First-principles data

| Compound | Space group | Method | Remark | Energy relative to the composition-weighted average of Sn₃Ge₂ and Sn₃Si₂ in their R3m forms [meV/atom] |
|---|---|---|---|---|
| ordered Sn₀.₆Si₀.₂Ge₀.₂ | R3m, rhombohedral | HSE06 hybrid DFT | doubtful: it includes the strain energy of another functional's geometry | 3.818 |